DFT results

- otherwise clean Si(001)-2×1, band of the Si-Cl stretch of Cl bonded to Si (one mode per cell) at the reacting site before the step Cl* + H* → HCl(g) (at neighbouring atoms of two dimers in one row (Si-Cl and Sn-H)), 2.4 nm² cell: DFT (PBEsol) (remark: not checked against measurements; rough, from few k-points) absolute IR intensity A per cell (E ∥ surface, both directions summed) 19 km/mol